Calculated properties

Fr4HfS4 (space group I-42m) by r²SCAN+rVV10 -> principal EFG component V_zz at the S site -0.21 ×10²¹ V/m², EFG asymmetry parameter η at the S site 0.25, unsigned quadrupole coupling constant (QCC) of S 0.360 MHz, max. NQR freq. (S) 0.182 MHz
Sr3Au2Zn9 (space group Immm) by r2SCAN meta-GGA -> Re(ε) at 633 nm -11, absorptive part ε_2 of the complex permittivity for 633 nm light 15
RhNb5Ti2 (space group Pbam) by r2SCAN meta-GGA -> enthalpy of formation -0.18 eV per atom
C18H19N (space group C2) by r²SCAN+rVV10 -> Bader volume averaged over C sites 9.9 Å³, Bader volume averaged over H sites 6.7 Å³, Bader volume averaged over N sites 15.5 Å³
In4K (space group I4/mmm) by r2SCAN meta-GGA -> position of the reflectivity dip 440 nm, reflectance at the dip 55 %
Al5Ba5P (space group P-6m2) by r2SCAN meta-GGA -> ρλ product along the least favorable axis 179 ×10⁻¹⁶ Ω m²
Zn2Mg9Sr (space group I41/amd) by r2SCAN meta-GGA -> optical absorption per unit volume of a small spherical particle in water between 400 and 700 nm 8.9 μm²/μm³, optical absorption per unit volume of a small spherical particle in water between 700 and 1350 nm 2.2 μm²/μm³
CaO2 (space group Cmcm) by r2SCAN meta-GGA -> closest O–O contact distance 1.50 Å, shortest Ca–O distance 2.37 Å
Co2SrGeN (space group Cmcm) by r2SCAN meta-GGA -> unsigned quadrupole coupling constant (QCC) of Co 63.6 MHz, max. NQR freq. (Co) 13.5 MHz, principal EFG component V_zz at the Ge site 4.96 ×10²¹ V/m², EFG asymmetry parameter η at the Ge site 0.24, unsigned quadrupole coupling constant (QCC) of Ge 23.5 MHz, max. NQR freq. (Ge) 3.90 MHz
Ga5In2Mg4 (space group P2/m) by r2SCAN meta-GGA -> occupation n_4p per Ga atom 2.5, band center ε_4p − E_F of occupied Ga states -3.24 eV
AgTi3 (space group Pm-3n) by r2SCAN meta-GGA -> net spin moment 0.00 μ_B/atom
Co2IrBr8 (space group P-1) by HSE06 hybrid DFT -> calculated lowest direct bandgap 0.80 eV